DFT results

## zinc-blende SiC, Fe atom occupying a Si lattice site (Fe_{Si}), neutral charge state
r2SCAN + T-matrix results
remark: not checked against measurements
phonon-scattering resonance frequency f_res: 6.9 THz

## wurtzite AlN, Gd atom occupying an Al lattice site (Gd_{Al}), neutral charge state
HSE06 (partly with r2SCAN force constants) + T-matrix results
remark: not checked against measurements
phonon-scattering resonance frequency f_res: 2.9 THz

## ZnInGaO4 (R3m), As atom occupying a Zn lattice site (As_{Zn}), ordered structure, +1 charge state
r2SCAN + T-matrix results
remark: not checked against measurements; the defect's scattering is probably a little low; a weak resonance can come from the cell's size; the real, disordered material conducts heat much less well
phonon-scattering resonance frequency f_res: 2.1 THz

## c-Si, substitutional H atom (H_{Si}), q = +1, H displaced from the lattice site on relaxation, similar to a vacancy–interstitial complex
r2SCAN + T-matrix results
remark: not checked against measurements; rough, as an atom is too loosely held to be harmonic
phonon-scattering resonance frequency f_res: 2.0 THz

## ZB GaAs, Fe in an interstitial position (Fe_{i}), neutral defect with 2 unpaired electrons
PBEsol (partly with r2SCAN force constants) + T-matrix results
remark: not checked against measurements; leaves out scattering by the defect's spin or reorientation
phonon-scattering resonance frequency f_res: 3.4 THz

## C (Fd-3m), Mn on C's site, charge +1, 2 unpaired electrons
PBEsol (partly with r2SCAN force constants) + T-matrix results
remark: not checked against measurements; leaves out scattering by the defect's spin or reorientation; from a small supercell, whose images affect the defect strongly
phonon-scattering resonance frequency f_res: 6.6 THz

## ZB InAs, P atom occupying an As lattice site (P_{As}), neutral charge state
PBEsol (partly with r2SCAN force constants) + T-matrix results
remark: not checked against measurements; the host's gap nearly or wholly closes in this functional
phonon-scattering resonance frequency f_res: 2.2 THz

## BN (F-43m), In on B's site, neutral
HSE06 (partly with r2SCAN force constants) + T-matrix results
remark: not checked against measurements; from a small supercell, whose images affect the defect strongly
phonon-scattering resonance frequency f_res: 5.3 THz

## MgO (Fm-3m), As atom occupying an O lattice site (As_{O}), charge-neutral, 1 unpaired spin
HSE06 (partly with r2SCAN force constants) + T-matrix results
remark: not checked against measurements; leaves out scattering by the defect's spin or reorientation
phonon-scattering resonance frequency f_res: 4.5 THz